Q: What does GGA-PBEsol give for a sheet of Mo2SSe2Te (remark: doubtful)?
A: The electron affinity is 3.98 eV.

Task: estimate the HISS result for the (11-20) surface of Na2TaVSe4 (space group P-6m2) (8.6 Å film).
Answer: electron affinity 4.14 eV

Q: What does HISS give for the Ag4TeO5 (001) surface (space group I4/m) (3.9-Å-thick slab) (remark: doubtful: this k-mesh is coarse for a metal)?
A: The electron affinity is 4.89 eV.

Q: What does r²SCAN+rVV10 give for the NiTaO4 (110) surface (space group I4_1md) (4.6-Å-thick slab)?
A: The electron affinity is 6.48 eV.

Q: What does optPBE-vdW give for the (110) surface of CaSn2S3 (space group I4/mmm) (8.6 Å film)?
A: The electron affinity is 3.39 eV.

Task: estimate the HSE result for the (110) surface of InGaSSe (space group Pmn21) (11.8 Å film) (remark: doubtful: the cells may differ in a second way, such as a distortion that only some of them made, so their differences needn't come from the stated change).
Answer: electron affinity 3.49 eV

Task: estimate the GGA-PBEsol result for the TlHfS2F (010) surface (space group P2_1/m) (7.3-Å-thick slab).
Answer: electron affinity 3.68 eV

Q: What does GGA-PBEsol give for the (10-10) surface of BaHfS3 (space group R-3c) (4.1 Å film)?
A: The electron affinity is 3.71 eV.

Q: What does r²SCAN give for the ScGeSe (100) surface (space group P4/nmm) (7.3-Å-thick slab)?
A: The electron affinity is 4.88 eV.

Q: What does GGA-PBEsol give for the LaInO3 (010) surface (space group P2_1/m) (6.1-Å-thick slab)?
A: The electron affinity is 2.72 eV.

Task: estimate the LDA result for the (100) surface of Cs2PdH4 (space group P42/mnm) (15.3 Å film).
Answer: electron affinity 1.65 eV

Q: What does HSEsol give for the MgAgCl3 (10-11) surface (space group R-3) (10.7-Å-thick slab)?
A: The electron affinity is 3.53 eV.

Task: estimate the rev-vdW-DF2 result for the SrCaZnP2 (010) surface (space group Cmc2_1) (8.0-Å-thick slab).
Answer: electron affinity 2.36 eV

Q: What does optB88-vdW give for the (001) surface of Sr2CuP2O8 (space group C2/m) (18.8 Å film) (remark: not the ground state)?
A: The electron affinity is 5.03 eV.

Q: What does rVV10 give for a sheet of ScPoBr (space group Pmmn) (2L)?
A: The electron affinity is 4.62 eV.

Q: What does rMS-RPBEl give for the Rb2LiAs (010) surface (space group Cmcm) (20.5-Å-thick slab)?
A: The electron affinity is 2.21 eV.

Task: estimate the r²SCAN result for a (101) film of LaOBr (about 14 Å thick).
Answer: electron affinity 0.72 eV

Task: estimate the r²SCAN+D3(BJ) result for a sheet of InGaSe3 (space group Cmc2_1) (2L).
Answer: electron affinity 4.79 eV

Task: estimate the GGA-PBEsol result for the (11-20) surface of RbCrSe2 (space group R3m) (5.7 Å film).
Answer: electron affinity 3.07 eV

Q: What does r²SCAN+D3(BJ)-ATM give for the BaMoSbO6 (11-20) surface (space group P312) (10.8-Å-thick slab)?
A: The electron affinity is 4.42 eV.

Task: estimate the GGA-PBEsol result for the Hg2Zn3SeTe4 (11-20) surface (space group R3m) (4.4-Å-thick slab).
Answer: electron affinity 3.55 eV

Q: What does GGA-PBEsol give for the La2Ni2O5 (101) surface (space group P4_2/m) (8.3-Å-thick slab) (remark: doubtful: the cell isn't fully relaxed)?
A: The electron affinity is 3.78 eV.

Task: estimate the GGA-PBEsol result for the Zr2CoS4 (010) surface (space group Cm) (3.6-Å-thick slab).
Answer: electron affinity 4.98 eV

Task: estimate the GGA-PBEsol result for the KCeSe4 (100) surface (space group P4/nbm) (6.3-Å-thick slab).
Answer: electron affinity 3.99 eV

Task: estimate the HSEsol result for the La2PdO2 (101) surface (space group I4/mmm) (11.3-Å-thick slab).
Answer: electron affinity 2.01 eV

Q: What does r²SCAN give for the RbTl2F7 (100) surface (space group Cmmm) (13.8-Å-thick slab)?
A: The electron affinity is 6.36 eV.

Q: What does GGA-PBEsol give for the Pb3SnSe4 (100) surface (space group I4/mmm) (9.1-Å-thick slab)?
A: The electron affinity is 3.83 eV.

Q: What does r²SCAN+D3(BJ)-ATM give for the CdSnO2 (100) surface (space group P2_1/m) (11.9-Å-thick slab)?
A: The electron affinity is 3.19 eV.

Task: estimate the HSE result for Se-site P (site 2 of 5) in a sheet of W2Mo3Se10 (substituted fraction x = 1/20).
Answer: electron affinity 5.09 eV

Task: estimate the r²SCAN result for the (11-20) surface of SrRu2O6 (space group P-31m) (10.5 Å film).
Answer: electron affinity 5.14 eV

Q: What does optPBE-vdW give for the (100) surface of ScAgSe2 (space group P212121) (9.9 Å film)?
A: The electron affinity is 4.53 eV.

Q: What does GGA-PBEsol give for the (010) surface of HgZn2SSe2 (space group Cm) (6.0 Å film)?
A: The electron affinity is 4.11 eV.